Simulation summary

Within r²SCAN ΔSCF on r²SCAN+rVV10 geometries, an F atom (bonded to Zn of the surface) of reacted NF3 (split into FN (on O) and 2 × F (on Zn)) on bare wurtzite ZnO(10-10) (coverage 0.75 per nm²) (remark: not checked against measurements; other products may be lower) is found to have an initial-state component of the F 1s binding energy shift with respect to F bound to N in gaseous NF₃ of -4.35 eV.